Zn<sub>2</sub>PdO<sub>3</sub> in P-4m2, temperature: 300; Boltzmann equation in r2SCAN; average lattice thermal conductivity at 300 K (r2SCAN) 25.7 W/(m·K); lattice contribution to the thermal conductivity along the least conducting axis at 300 K, calculated by solving the BTE with the r²SCAN functional 14.33 W/(m·K); ratio of maximum to minimum directional lattice thermal conductivity at 300 K from the Boltzmann transport equation with the r2SCAN functional 2.19; mean relative phonon linewidth at 300 K (BTE, r2SCAN) 0.64 %; coherence fraction κ<sub>C</sub>/(κ<sub>P</sub> + κ<sub>C</sub>) at 300 K from r2SCAN BTE calculations 1.47 %
Ti<sub>2</sub>CO in R-3m; r2SCAN; G 147 GPa; Young modulus 366 GPa
CaLaNd<sub>2</sub>Te<sub>4</sub> in P4/mmm; r2SCAN; bulk modulus 56 GPa
cinnabar-type mercury(II) telluride; HSE06; computed E<sub>g</sub> 0.98 eV; vs measured: HgTe (F-43m): band gap 0.0 eV (300 K)
BaZnSbP in P4/nmm, (101) facet; r2SCAN+rVV10; surface energy γ 0.60 J m-2
GeTe (germanium(II) telluride) in Pnma; r2SCAN+rVV10; E<sub>form</sub> -0.01 eV/atom; vs measured: GeTe (R3m): formation enthalpy -33.5 kJ/mol
TaVO<sub>4</sub> in Cmmm; r2SCAN+U; G 100 GPa; Young modulus 260 GPa
NaCd2AlTe4 in Pmn21; r2SCAN, of the electrons alone, at long wavelengths; birefringence Δn 0.017; refractive index (RI) 2.479